How well do first-principles methods describe MoSi2-type Ti2Zn (I4/mmm)?

Lattice constant c. Calculations give 10.69 Å with DFT-PBEsol, 10.83 Å with DFT-PBE and 10.56 Å with DFT-r2SCAN. In the lab it is 10.678 Å (C11_b (MoSi2 type)).

Lattice constant a. Calculations give 3.023 Å with DFT-r2SCAN, 3.007 Å with DFT-PBE and 2.963 Å with DFT-PBEsol. Experiment gives 3.04 Å (MoSi2 type) and 3.036 Å (C11_b (MoSi2 type)).